In-Ga-Zn oxide (amorphous, 10:1:1 metal atomic ratio), O atom (bonded to 3 In; 1.73 Å from the defect) at interstitial H (charge -1; as a hydroxyl; nearest metals In at 2.7 Å, In at 2.8 Å, In at 2.8 Å, In at 3.0 Å and In at 3.0 Å) / DFT-r2SCAN (remark: not checked against measurements; a learned potential made the glass; metals trap two of the electrons, and in HSE06 such forms are almost never as stable as charge +1; includes a lasting rearrangement of the glass; without the cell's charged background, about 0.2 eV higher per unit of positive charge; with the core hole its sign may differ) / O 1s XPS binding energy shift (initial-state approximation) referenced to the mean of all O sites in the defect-free film: -0.55 eV / initial-state O 1s core-level binding energy shift relative to the same atom in the defect-free structure: 0.43 eV
non-crystalline In-Zn oxide of metal composition In:Zn = 2:1, O atom (bonded to 2 In and 2 Zn; 2.67 Å from the defect) at an O vacancy holding one H (charge +1; as H on metal; the missing O was bonded to 4 In; nearest metals In at 1.9 Å, In at 2.1 Å, In at 2.4 Å, In at 2.6 Å and In at 3.3 Å) / DFT-r2SCAN (remark: not checked against measurements; a learned potential made the glass; without the cell's charged background, about 0.2 eV higher per unit of positive charge; with the core hole its sign may differ) / O 1s XPS binding energy shift (initial-state approximation) referenced to the mean of all O sites in the defect-free film: -0.54 eV / initial-state O 1s core-level binding energy shift relative to the same atom in the defect-free structure: 0.29 eV
In-Ga-Zn oxide (amorphous, 1:3:2 metal atomic ratio), O atom (bonded to 1 Ga and 3 Zn; 2.88 Å from the defect) at interstitial H (charge -1; as H on metal; nearest metals Zn at 1.6 Å, Ga at 1.9 Å, Ga at 2.7 Å, Zn at 2.7 Å and Zn at 3.6 Å) / DFT-r2SCAN (remark: not checked against measurements; a learned potential made the glass; usually not the lowest form at this charge; without the cell's charged background, about 0.2 eV higher per unit of positive charge; with the core hole its sign may differ) / O 1s XPS binding energy shift (initial-state approximation) referenced to the mean of all O sites in the defect-free film: 0.13 eV / initial-state O 1s core-level binding energy shift relative to the same atom in the defect-free structure: -0.23 eV
amorphous In-Zn oxide (In:Zn = 1:3), O atom (bonded to 4 Zn; 2.82 Å from the defect) at interstitial H (charge -1; as a hydroxyl; nearest metals Zn at 2.3 Å, Zn at 2.4 Å, Zn at 2.4 Å, In at 2.7 Å and Zn at 2.8 Å) / DFT-r2SCAN (remark: not checked against measurements; a learned potential made the glass; it may ionize in a larger cell; metals trap two of the electrons, and in HSE06 such forms are almost never as stable as charge +1; includes a lasting rearrangement of the glass; without the cell's charged background, about 0.2 eV higher per unit of positive charge; with the core hole its sign may differ) / O 1s XPS binding energy shift (initial-state approximation) referenced to the mean of all O sites in the defect-free film: -0.41 eV / initial-state O 1s core-level binding energy shift relative to the same atom in the defect-free structure: -0.28 eV